| Crystal | Case | Theory | Remark | net Bader charge of the reacting Si at the TS [e] | net Bader charge of the reacting H at the TS [e] |
|---|---|---|---|---|---|
| hydroxylated α-cristobalite SiO2(101) (single silanols, 4.9 OH/nm²) | reaction OH* + tBuOH → OtBu* + H2O (surface group's replacement), 1.63 nm² surface cell | r2SCAN+rVV10 | charges from the smooth valence density | 3.25 | 0.65 |